First-principles data

hydroxylated α-cristobalite SiO2(101) (single silanols, 4.9 OH/nm²), C atom (in C3H9O4Si; bonded to 2 H, O and C) of the adsorbed product of the step O-SiHMe(OEt)* + O3 → O-SiMe(OEt)(OOOH)* (earlier: SiHMe(OEt)2 binds at O-H and loses OEt as EtOH), coverage 0.61 per nm² | r2SCAN on r2SCAN+rVV10 geometries (remark: the product may have lower forms) | Bader effective charge of carbon in the ground state 0.51 e | Bader charge of C with the core hole (hole charge included) -0.57 e | number of electrons gained by the adsorbate on core-hole formation from Bader analysis, which overestimates the charge transfer 0.08